Computed values

HSE06 run on Ca2PbWO6 (calcium lead tungsten oxide) (space group C2/m) (remark: doubtful: the cell and its end members may not have kept one structure) finished: mixing enthalpy with respect to C2/m Ca3WO6 and C2/m Pb3WO6 = 58.99 meV/atom